Compound & Symmetry & System & Method & Remark & net magnetic moment μ [Bohr magnetons per atom] \\
\hline
Cs2MnF5 & P4/mmm & +1% biaxial strain in the (001) plane & r²SCAN & not the ground state & 0.50 \\
iron(III) bromide (FeBr$_{3}$) & R$\bar{3}$ & - & LDA+U & - & 0.00 \\
Ca2RuCuO6 & R3 & on the lattice of Ca2RuAgO6 & r²SCAN & doubtful & 0.10 \\
Zr4Cr2IrRh & P4/mmm & on the lattice of Nb4Cr2IrRh & OFR2 & - & 0.17 \\
Co$_{3}$In$_{2}$ & P4/mmm & - & r²SCAN & - & 0.75 \\
TaCo$_{4}$Au & F$\bar{4}$3m & alternating spin-up and spin-down (001) planes & HSEsol & doubtful & 0.00 \\
CoPd$_{5}$ & Cmmm & at 2.5 GPa & LDA (VWN) & - & 0.62 \\
Ni$_{2}$Mo$_{3}$O$_{8}$ & P6$_{3}$mc & (0001) plane strained biaxially by -2% & HSE & doubtful: a label or description may not fit the structure that was computed & 0.31 \\